First-principles data

We ran LDA on NiRu₂W in I4/mmm, #139 and found that its volume is 13 Å3/atom.

When CaF₆NaRb₂ in Fm3̄m, #225 (at 6 GPa) is calculated with PET-OMAD-S (machine-learned potential) (remark: without LO-TO splitting), the highest phonon wavenumber at q = 0 (without LO–TO splitting) is 491 cm⁻¹.

When AlAs₃B₃Sb in Pm, #6 is calculated with PBEsol, the hole conductivity effective mass (directional harmonic mean) is 0.279 m₀, the Hill-averaged shear modulus G_H is 79.86 GPa, the VRH Young's modulus is 191.6 GPa, the Poisson's ratio (Voigt–Reuss–Hill average) is 0.199 and the Vickers hardness H_V from an empirical formula is 12.06 GPa.

We ran r2SCAN on AsIn₂P in Pmc2₁, #26 (remark: doubtful) and found that its one-third of the trace of the high-frequency dielectric tensor is 10.63 and its mean long-wavelength refractive index is 3.260.